Calculated properties

| crystal | symmetry | system | method | remark | result |
|---|---|---|---|---|---|
| ordered Mg₀.₇₅Cd₀.₁₂₅Zn₀.₁₂₅O | P4/mmm, no. 123 | substitutional Li on the Zn site, optimal growth conditions for forming the defect | r²SCAN with HSE06 band edges | - | formation energy with Fermi level at valence band top (charge 0) 0.47 eV; formation energy with Fermi level at valence band top (charge -1) 0.52 eV |
| Se₂TeZn₃ | Cc, no. 9 | antisite Te on the Se sublattice, under growth conditions most conducive to the defect, on the 4a site at (0.39, 0.25, 0.63) | r²SCAN+rVV10 with HSE06 band edges | - | formation energy with Fermi level at valence band top (charge 0) 0.00 eV |
| Mg₂SSe₂Zn | Cmc2₁, no. 36 | vacancy on the Mg sublattice, optimal growth conditions for forming the defect | r²SCAN with HSE06 band edges | - | formation energy with Fermi level at valence band top (charge +4) 1.44 eV; formation energy with Fermi level at valence band top (charge +3) 0.84 eV; formation energy with Fermi level at valence band top (charge +2) 0.73 eV; formation energy with Fermi level at valence band top (charge +1) 2.12 eV; formation energy with Fermi level at valence band top (charge 0) 2.77 eV; formation energy with Fermi level at valence band top (charge -1) 3.33 eV |
| BCl₂KO₃Zn₂ | R32, no. 155 | vacancy on the K sublattice, optimal growth conditions for forming the defect | r²SCAN with HSE06 band edges | - | formation energy with Fermi level at valence band top (charge +1) 1.88 eV; formation energy with Fermi level at valence band top (charge 0) 2.00 eV; formation energy with Fermi level at valence band top (charge -1) 3.20 eV |
| aluminum tantalate | I4₁md, no. 109 | substitutional Mg on the Al site, optimal growth conditions for forming the defect | r²SCAN with HSE06 band edges | further charges may be stable | formation energy with Fermi level at valence band top (charge -1) 2.44 eV |
| ordered CuAlTe₁.₅S₀.₅ | C2, no. 5 | substitutional Si on the Al site, optimal growth conditions for forming the defect | r²SCAN+rVV10 with HSE06 band edges | - | formation energy with Fermi level at valence band top (charge +1) 0.38 eV; formation energy with Fermi level at valence band top (charge 0) 1.76 eV; formation energy with Fermi level at valence band top (charge -1) 3.25 eV; formation energy with Fermi level at valence band top (charge -2) 5.52 eV; formation energy with Fermi level at valence band top (charge -3) 7.80 eV |
| AlO₆Y₃ | Cmc2₁, no. 36 | Y self-interstitial, optimal growth conditions for forming the defect | r²SCAN with HSE06 band edges | - | formation energy with Fermi level at valence band top (charge +3) -6.20 eV; formation energy with Fermi level at valence band top (charge +2) -1.84 eV; formation energy with Fermi level at valence band top (charge +1) 2.93 eV; formation energy with Fermi level at valence band top (charge 0) 8.05 eV; formation energy with Fermi level at valence band top (charge -1) 13.67 eV |
| Mg2GaSbN4 | Pmn21 | Mg on Ga's site, in equilibrium with the phases into which the crystal would decompose | r²SCAN with HSE06 band edges | further charges may be stable | formation energy with Fermi level at valence band top (charge 0) 1.43 eV; formation energy with Fermi level at valence band top (charge -1) 2.15 eV |